First-principles data

compound, case, theory, remark, defect-induced band shift in cation layer 1 with respect to the Fermi level [eV], defect-induced band shift in cation layer 2 with respect to the Fermi level [eV], defect-induced band shift in cation layer 3 with respect to the Fermi level [eV], defect-induced band shift in cation layer 4 with respect to the Fermi level [eV], defect-induced band shift in cation layer 5 with respect to the Fermi level [eV], defect-induced band shift in cation layer 6 with respect to the Fermi level [eV]
short-circuited RuAl(110)/wurtzite AlN(0001)/RuAl(110) capacitor, "8 cation planes thick, CsCl-type RuAl strained to fit the film, abrupt single-domain model, polarized from bottom to top, with one N moved from the film's outermost layer into the electrode at the bottom interface, one per 83 Å², neutral cell, planes counted from the interface that the polarization points away from", r2SCAN+rVV10, not checked against measurements; the electrode is strained by up to 6.2%, 0.05, 0.02, 0.02, 0.01, 0.01, 0.00
short-circuited CoAl(110)/ZrO₂(001)/CoAl(110) capacitor with a ferroelectric Pca2_1 film, "8 cation planes thick, CsCl-type CoAl strained to fit the film, abrupt single-domain model, polarization counted from cubic fluorite, polarized from bottom to top, with one O moved from the film's outermost layer into the electrode at the bottom interface, one per 80 Å², neutral cell, planes counted from the interface that the polarization points away from", r2SCAN+rVV10, not checked against measurements; the electrode is strained by up to 6.5%, -0.05, -0.06, -0.03, -0.02, -0.01, -0.01
a shorted capacitor of wurtzite AlN (0001) between WSi2(110) electrodes, "8 cation planes thick, tetragonal WSi2 strained to fit the film, abrupt single-domain model, polarized from bottom to top, with one N vacancy in the outermost layer at the bottom interface, one per 75 Å², neutral cell, planes counted from the interface that the polarization points away from", r2SCAN+rVV10, not checked against measurements; an electrode reconstructed, -0.21, -0.22, -0.18, -0.15, -0.11, -0.08